Computed values

- Mg₄GeS₂ in Fd-3m, no. 227: r2SCAN ΔH_f -0.87 eV/atom
- Be₃Al₂Si₃As₈ in P-4, no. 81: HSE06 ΔH_f -0.33 eV/atom